Simulation summary

ωB97M-V//ωB97X-D3(BJ) gives the gas-phase ion-pair formation e⁻ + Si(NiPr2) → Si⁻ + NiPr2⁺ (rearranged) + e⁻ (remark: not checked against measurements) a thermodynamic threshold (T = 0 K) of 7.70 eV.

B2GP-PLYP-D3(BJ)//ωB97X-D3(BJ) predicts that the gas-phase dissociative electron attachment e⁻ + Si(NEt2)(OMe)2 → Si(NEt2)(OMe) + OCH3⁻ (remark: not checked against measurements) has a thermodynamic threshold (T = 0 K) of 1.28 eV.

CCSD(T)//ωB97X-D3(BJ) predicts that the gas-phase dissociative ionization e⁻ + Mn(MeCp) → Mn + MeCp⁺ + 2 e⁻ (remark: not checked against measurements; a ground state's spin is unsure) has a thermodynamic threshold (T = 0 K) of 10.55 eV.

r2SCAN-D4//ωB97X-D3(BJ) gives the gas-phase ion-pair formation e⁻ + GeMe2Br → GeMe2⁺ + Br⁻ + e⁻ (remark: not checked against measurements) a thermodynamic threshold (T = 0 K) of 7.21 eV.

B2GP-PLYP-D3(BJ)//ωB97X-D3(BJ) gives the gas-phase ion-pair formation e⁻ + CF3 → CF2⁺ + F⁻ + e⁻ (remark: not checked against measurements) a thermodynamic threshold (T = 0 K) of 11.56 eV.

B2GP-PLYP-D3(BJ)//ωB97X-D3(BJ) predicts that the gas-phase dissociative ionization e⁻ + SnMe2Et → SnMe2 + C2H5⁺ + 2 e⁻ (remark: not checked against measurements) has a thermodynamic threshold (T = 0 K) of 9.51 eV.

r2SCAN-D4//ωB97X-D3(BJ) predicts that the gas-phase dissociative ionization e⁻ + AlCl(OEt) → AlCl⁺ + OEt + 2 e⁻ (remark: not checked against measurements; a structure keeps a stray imaginary mode) has a thermodynamic threshold (T = 0 K) of 11.88 eV.

PBE0-D3(BJ)//ωB97X-D3(BJ) predicts that the gas-phase dissociative ionization e⁻ + Te(NH2)(NEtMe) → Te(NH2)⁺ + NEtMe + 2 e⁻ (remark: not checked against measurements; a ground state's spin is unsure) has a thermodynamic threshold (T = 0 K) of 9.85 eV.

ωB97M-V//ωB97X-D3(BJ) gives the gas-phase DEA reaction NbF<sub>3</sub>Cl<sub>2</sub> + e⁻ → NbF<sub>3</sub>Cl + Cl⁻ (remark: not checked against measurements) a thermodynamic threshold (T = 0 K) of -0.24 eV.

B2GP-PLYP-D3(BJ)//ωB97X-D3(BJ) predicts that the gas-phase DEA reaction ZnHI + e⁻ → ZnH + I⁻ (remark: not checked against measurements) has a thermodynamic threshold (T = 0 K) of 0.48 eV.

B2GP-PLYP-D3(BJ)//ωB97X-D3(BJ) predicts that the gas-phase dissociative ionization e⁻ + Ru(C2H4)(CO) → Ru(CO) + C2H4⁺ + 2 e⁻ (remark: not checked against measurements; a ground state's spin is unsure) has a thermodynamic threshold (T = 0 K) of 12.00 eV.

r2SCAN-D4//ωB97X-D3(BJ) gives e + BCl<sub>3</sub>(AsH<sub>3</sub>) → Cl + BCl<sub>2</sub>(AsH<sub>3</sub>)+ + 2e (dissociative ionization, gas phase) (remark: not checked against measurements) a thermodynamic threshold (T = 0 K) of 10.58 eV.

B2GP-PLYP-D3(BJ)//ωB97X-D3(BJ) predicts that the gas-phase dissociative ionization e⁻ + InCl3(NHMe2) → InCl2(NHMe2)⁺ + Cl + 2 e⁻ (remark: not checked against measurements) has a thermodynamic threshold (T = 0 K) of 10.78 eV.

CCSD(T)//ωB97X-D3(BJ) gives the process BOI(g) + e⁻ → BO(g) + I⁺(g) + 2e⁻ (remark: not checked against measurements) a thermodynamic threshold (T = 0 K) of 13.78 eV.

CCSD(T)//ωB97X-D3(BJ) gives the gas-phase ion-pair formation e⁻ + YF → Y⁺ + F⁻ + e⁻ (remark: not checked against measurements; a ground state's spin is unsure) a thermodynamic threshold (T = 0 K) of 9.77 eV.

r2SCAN-D4//ωB97X-D3(BJ) gives the gas-phase dissociative ionization e⁻ + SbH2Et → SbH2⁺ + C2H5 + 2 e⁻ (remark: not checked against measurements) a thermodynamic threshold (T = 0 K) of 10.90 eV.

B2GP-PLYP-D3(BJ)//ωB97X-D3(BJ) predicts that the gas-phase dissociative electron attachment e⁻ + ZrCp2Me2 → ZrCp2Me⁻ + CH3 (remark: not checked against measurements; a ground state's spin is unsure) has a thermodynamic threshold (T = 0 K) of 2.37 eV.

r2SCAN-D4//ωB97X-D3(BJ) gives the gas-phase dissociative ionization e⁻ + WO2(OiPr)2 → WO(OiPr)2⁺ + O + 2 e⁻ (remark: not checked against measurements) a thermodynamic threshold (T = 0 K) of 13.99 eV.

PBE0-D3(BJ)//ωB97X-D3(BJ) gives the gas-phase dissociative electron attachment e⁻ + SH(OiPr) → SH + OiPr⁻ (remark: not checked against measurements) a thermodynamic threshold (T = 0 K) of 0.86 eV.

r2SCAN-D4//ωB97X-D3(BJ) gives the gas-phase dissociative ionization e⁻ + Ga(iPr) → Ga⁺ + iPr + 2 e⁻ (remark: not checked against measurements) a thermodynamic threshold (T = 0 K) of 8.17 eV.

B2GP-PLYP-D3(BJ)//ωB97X-D3(BJ) predicts that the gas-phase dissociative ionization e⁻ + Al(SiH3)2 → Al(SiH3) + SiH3⁺ + 2 e⁻ (remark: not checked against measurements) has a thermodynamic threshold (T = 0 K) of 9.70 eV.

PBE0-D3(BJ)//ωB97X-D3(BJ) gives the gas-phase dissociative ionization e⁻ + PhOMe → Ph + OCH3⁺ (rearranged) + 2 e⁻ (parent molecule: anisole) a thermodynamic threshold (T = 0 K) of 11.52 eV.

B2GP-PLYP-D3(BJ)//ωB97X-D3(BJ) gives the gas-phase dissociative electron attachment e⁻ + ZnCl2(NCMe) → ZnCl(NCMe) + Cl⁻ (NCMe: acetonitrile) (remark: not checked against measurements) a thermodynamic threshold (T = 0 K) of 1.05 eV.

PBE0-D3(BJ)//ωB97X-D3(BJ) gives the gas-phase dissociative electron attachment e⁻ + Zr(NMe2)(OH)2 → Zr(OH)2 + NMe2⁻ (remark: not checked against measurements; a ground state's spin is unsure) a thermodynamic threshold (T = 0 K) of 3.53 eV.